First-principles data

- Rb2MgH4 (space group I4/mmm), on the lattice of Cs2MgH4: r2SCAN+D4 calculated E$_{gap}$ 3.6 eV
- Sr$_4$SnTe$_5$ (space group R$\bar{3}$m): MS2 calculated direct band gap 1.606 eV